DFT-LDA run on Rb2AsCl5 (I4mm) finished: conduction-band effective mass = 1.02 m_e
DFT-LDA run on ordered GaTe0.5S0.5 (P63mc) (remark: doubtful) finished: conduction-band effective mass = 0.16 m_e
HSE06 hybrid DFT run on Ag2CaSiTe4 (I-42m) finished: conduction-band effective mass = 0.21 m_e
r2SCAN meta-GGA run on Li2BaAsP (I4mm) finished: conduction-band effective mass = 0.41 m_e
r²SCAN+D3(BJ) run on BaPtWO6 (P312) (remark: doubtful) finished: conduction-band effective mass = 2.33 m_e
rVV10 run on LuHBrI (P63mc) finished: conduction-band effective mass = 0.68 m_e
r2SCAN meta-GGA run on NaAlMo2O8 (P-3m1) finished: conduction-band effective mass = 2.73 m_e
r2SCAN meta-GGA run on ScGe2NbO6 (Amm2) finished: conduction-band effective mass = 1.08 m_e
r²SCAN+rVV10 run on AgH2N (P-421m) (remark: doubtful: the gap is so narrow that the bands may be inverted) finished: conduction-band effective mass = 0.16 m_e
EV93 run on H2HgF4 (C2/m) finished: conduction-band effective mass = 0.67 m_e
rVV10 run on W2MoS3Se3 (Cm) (remark: doubtful) finished: conduction-band effective mass = 0.62 m_e
DFT (PBEsol) run on Al5Sb3As2 (Cm) (remark: doubtful) finished: conduction-band effective mass = 0.37 m_e
r2SCAN meta-GGA run on ZnWN2 (P63/mmc) finished: conduction-band effective mass = 0.46 m_e
r²SCAN-L run on GaPSSe3 (P1) finished: conduction-band effective mass = 0.81 m_e
HISS run on ordered Mg0.5Hg0.5S (Pmn21) finished: conduction-band effective mass = 0.25 m_e
r2SCAN meta-GGA run on BaSrO4 (Pmmn), 2 + 2 superlattice finished: conduction-band effective mass = 0.71 m_e
DFT (PBEsol) run on Ba2ScTaO6 (P4/mmm) finished: conduction-band effective mass = 0.58 m_e
DFT-LDA run on CsKNaAs (P-3m1) finished: conduction-band effective mass = 0.13 m_e
rVV10 run on PdPtSn2S8 (P-1) (remark: doubtful: it relaxed to a cell whose proportions differ from the given one's by over 8%) finished: conduction-band effective mass = 0.60 m_e
PBEsol+SOC run on Be2SiGeP3Sb (P1) (remark: doubtful: the gap is so narrow that the bands may be inverted) finished: conduction-band effective mass = 0.27 m_e
rVV10 run on Ge2F2IBr (Cc) finished: conduction-band effective mass = 0.55 m_e
r²SCAN+rVV10+SOC run on ZnIn3PTe2Se2 (P1) finished: conduction-band effective mass = 0.12 m_e
r2SCAN meta-GGA run on CsRb2LuI6 (R3) (remark: doubtful) finished: conduction-band effective mass = 2.13 m_e
r2SCAN meta-GGA run on CsTlInNbTe4 (I222) (remark: doubtful) finished: conduction-band effective mass = 0.95 m_e
MS2 run on KNaZnTe2 (I-4m2) finished: conduction-band effective mass = 0.18 m_e
r2SCAN meta-GGA run on ZrSn2S5Se (Cm) finished: conduction-band effective mass = 0.87 m_e
DFT-LDA run on PCl3 (P63) (remark: doubtful) finished: conduction-band effective mass = 1.58 m_e
r2SCAN meta-GGA run on TiGeO4 (I-4m2), -1.2% biaxial strain in the (001) plane (remark: doubtful) finished: conduction-band effective mass = 1.12 m_e
DFT (PBEsol) run on LiLu2AuO2Te2 (P-4m2) finished: conduction-band effective mass = 0.74 m_e
r2SCAN meta-GGA run on HgCd3STe3 (R3m) (remark: doubtful: the gap is so narrow that the bands may be inverted) finished: conduction-band effective mass = 0.04 m_e
HSE06 hybrid DFT run on Na3UO4 (I4/mmm) finished: conduction-band effective mass = 2.66 m_e
PBEsol+SOC run on CsCaP (P4/nmm) finished: conduction-band effective mass = 0.54 m_e